CeTi2O5 (space group Pmmn, no. 59) / hybrid DFT (HSE06) / maximum on-site magnetic moment 0.95 μ_B / saturation magnetic polarisation Js 0.00 T / lowest energy among non-FM spin configurations, referenced to FM -14 meV per magnetic atom
SrMn3Al9 (space group C2/m, no. 12) / DFT (r2SCAN) / maximum on-site magnetic moment 2.98 μ_B / saturation magnetic polarisation Js 0.00 T / absolute value of the spin polarization at EF 0.00 % / lowest energy among non-FM spin configurations, referenced to FM -5 meV per magnetic atom
InWO4 (space group P2/c, no. 13) / DFT (r2SCAN) (remark: the magnetic order is undecided) / maximum on-site magnetic moment 0.31 μ_B / saturation magnetic polarisation Js 0.00 T / absolute value of the spin polarization at EF 0.00 % / lowest energy among non-FM spin configurations, referenced to FM -3 meV per magnetic atom
RbYMnTe3 (space group Cmcm, no. 63) / r²SCAN+rVV10 / maximum on-site magnetic moment 4.25 μ_B / saturation magnetic polarisation Js 0.00 T / lowest energy among non-FM spin configurations, referenced to FM -61 meV per magnetic atom
Cs2TcI4Cl2 (space group I4/mmm) / r²SCAN+rVV10 / maximum on-site magnetic moment 2.09 μ_B / saturation magnetic polarisation Js 0.00 T / lowest energy among non-FM spin configurations, referenced to FM -11 meV per magnetic atom
FeIrBr6 (space group P-31c) / r²SCAN+rVV10 / maximum on-site magnetic moment 3.89 μ_B / saturation magnetic polarisation Js 0.00 T / lowest energy among non-FM spin configurations, referenced to FM -10 meV per magnetic atom
ScTi (space group Pbcm, no. 57) / DFT (r2SCAN) / maximum on-site magnetic moment 0.63 μ_B / saturation magnetic polarisation Js 0.00 T / absolute value of the spin polarization at EF 0.00 % / lowest energy among non-FM spin configurations, referenced to FM -20 meV per magnetic atom
Li4TaO5 (space group I4/m, no. 87) / DFT-PBEsol / maximum on-site magnetic moment 0.22 μ_B / saturation magnetic polarisation Js 0.13 T / absolute value of the spin polarization at EF 100 % / lowest energy among non-FM spin configurations, referenced to FM 9 meV per magnetic atom
Ba4FeTaO8 (space group Cmmm) / DFT (r2SCAN) / maximum on-site magnetic moment 3.91 μ_B / saturation magnetic polarisation Js 0.00 T / lowest energy among non-FM spin configurations, referenced to FM -17 meV per magnetic atom
Ba2Fe2Ge2N (space group C2/m) / DFT (r2SCAN) / maximum on-site magnetic moment 2.41 μ_B / saturation magnetic polarisation Js 0.00 T / absolute value of the spin polarization at EF 0.00 % / lowest energy among non-FM spin configurations, referenced to FM -293 meV per magnetic atom
CuNiSe2 (space group P-1, no. 2) / DFT (r2SCAN) (remark: the magnetic order is undecided) / maximum on-site magnetic moment 0.60 μ_B / saturation magnetic polarisation Js 0.00 T / absolute value of the spin polarization at EF 0.00 % / lowest energy among non-FM spin configurations, referenced to FM -6 meV per magnetic atom
Fe2Ni5Ga (space group P4/mmm, no. 123) / DFT (r2SCAN) / maximum on-site magnetic moment 3.04 μ_B / saturation magnetic polarisation Js 1.08 T / absolute value of the spin polarization at EF 51 % / lowest energy among non-FM spin configurations, referenced to FM 17 meV per magnetic atom
CrNi15Si24 (space group P3m1, no. 156) / DFT (r2SCAN) / maximum on-site magnetic moment 2.06 μ_B / saturation magnetic polarisation Js 0.00 T / absolute value of the spin polarization at EF 0.00 % / lowest energy among non-FM spin configurations, referenced to FM -33 meV per magnetic atom
Cs2CoO3 (space group Cmcm, no. 63) / r²SCAN+U / maximum on-site magnetic moment 2.85 μ_B / saturation magnetic polarisation Js 0.00 T / lowest energy among non-FM spin configurations, referenced to FM -296 meV per magnetic atom
Sc4C2As (space group Cmcm, no. 63) / DFT (r2SCAN) (remark: the magnetic order is undecided) / maximum on-site magnetic moment 0.17 μ_B / saturation magnetic polarisation Js 0.00 T / absolute value of the spin polarization at EF 0.00 % / lowest energy among non-FM spin configurations, referenced to FM -3 meV per magnetic atom
MnCo5Al4 (space group R-3m, no. 166) / DFT (r2SCAN) (remark: the magnetic order is undecided) / maximum on-site magnetic moment 3.23 μ_B / saturation magnetic polarisation Js 0.00 T / absolute value of the spin polarization at EF 0.00 % / lowest energy among non-FM spin configurations, referenced to FM -3 meV per magnetic atom
Fe5Pt6Ga (space group Immm) / DFT (r2SCAN) / maximum on-site magnetic moment 3.35 μ_B / saturation magnetic polarisation Js 1.26 T / absolute value of the spin polarization at EF 52 % / lowest energy among non-FM spin configurations, referenced to FM 37 meV per magnetic atom
NiSi16N31 (space group R3) / DFT (r2SCAN) (remark: the magnetic order is undecided) / maximum on-site magnetic moment 0.34 μ_B / saturation magnetic polarisation Js 0.03 T / lowest energy among non-FM spin configurations, referenced to FM 0.0 meV per magnetic atom
Ni3Pd2 (space group R-3m, no. 166) / DFT (r2SCAN) (remark: the magnetic order is undecided) / maximum on-site magnetic moment 1.02 μ_B / saturation magnetic polarisation Js 0.00 T / absolute value of the spin polarization at EF 0.00 % / lowest energy among non-FM spin configurations, referenced to FM -2 meV per magnetic atom
Mn11Ge8 (space group Pnma, no. 62) / DFT (r2SCAN) / maximum on-site magnetic moment 3.58 μ_B / saturation magnetic polarisation Js 1.42 T / absolute value of the spin polarization at EF 11 % / lowest energy among non-FM spin configurations, referenced to FM 17 meV per magnetic atom; vs lab value: saturation moment per atom = 0.029 μB (Mn11Cr8 type, ferromagnetic state above 150 K)
Ca8CdZnFe6Si16O48 (space group C2) / r²SCAN+U (remark: the magnetic order is undecided) / maximum on-site magnetic moment 3.49 μ_B / saturation magnetic polarisation Js 0.10 T / lowest energy among non-FM spin configurations, referenced to FM -1 meV per magnetic atom
Sr16AgCo7Te8O48 (space group P-1) / r²SCAN+U (remark: the magnetic order is undecided) / maximum on-site magnetic moment 2.61 μ_B / saturation magnetic polarisation Js 0.02 T / lowest energy among non-FM spin configurations, referenced to FM -14 meV per magnetic atom
ordered Mn5Ge1.5Si1.5 (space group P-62m, no. 189) / DFT (r2SCAN) / maximum on-site magnetic moment 3.36 μ_B / saturation magnetic polarisation Js 1.60 T / absolute value of the spin polarization at EF 14 % / lowest energy among non-FM spin configurations, referenced to FM 47 meV per magnetic atom
AgCo7Ge8Te8 (space group P1, no. 1) / DFT (r2SCAN) (remark: the magnetic order is undecided) / maximum on-site magnetic moment 0.28 μ_B / saturation magnetic polarisation Js 0.01 T / absolute value of the spin polarization at EF 15 % / lowest energy among non-FM spin configurations, referenced to FM 0.0 meV per magnetic atom